DFT results

rev-vdW-DF2 gives the band of the antisymmetric Si-O stretch of O bonded to two Si (one mode per cell) at the reacting site after the step O-H* + Si(nPr)Cl3 → O-Si(nPr)Cl2* + HCl on α-cristobalite SiO2(101) with a single-silanol density of 4.9 nm⁻² (lateral cell size 1.6 nm²) (remark: not checked against measurements; the product may have lower forms) an IR band intensity per simulation cell (electric field along the surface normal) of 300 km/mol. DFT (PBEsol) gives the band of the symmetric B-H stretch of BH2 bonded to two Si (one mode per cell) at the reacting site after the step B2H6(g) → BH3* + BH3(g) (at the two atoms of one dimer (bare Si and bare Si)) on otherwise H-terminated Si(001)-2×1 (lateral cell size 2.4 nm²) (remark: not checked against measurements; the product may have lower forms; rough, from few k-points) an IR band intensity per simulation cell (sum over both field directions parallel to the surface) of 0.9 km/mol.